Simulation summary

[r²SCAN] InGaZnO4 in the amorphous state, O atom (bonded to 2 In, 1 Ga and 1 Zn; 3.15 Å from the defect) at an O vacancy (charge +2; the missing O was bonded to 1 In and 2 Ga; nearest metals Ga at 1.9 Å, Ga at 2.2 Å, In at 2.3 Å, Zn at 2.8 Å and Zn at 2.9 Å) (remark: such values missed their lab check; a learned potential made the glass): electric quadrupole coupling constant C_Q of the O-17 nucleus = -1.20 MHz, quadrupolar asymmetry parameter ηQ = 0.26